monoclinic hafnium oxide, oxygen vacancy defect neighboring silicon substituting for hafnium, charge state 0, 3-fold coordinated O site, C1 symmetry; DFT-r2SCAN; mean Si–O distance (defect Si to 2 O neighbours) 1.713 Å; net integrated spin magnetization 0 μ_B
hafnon (hafnium silicate), silicon antisite on the hafnium site, q = -2, point group C1; HSE06 at r2SCAN's lattice; mean Si–O distance (defect Si to 2 O neighbours) 1.898 Å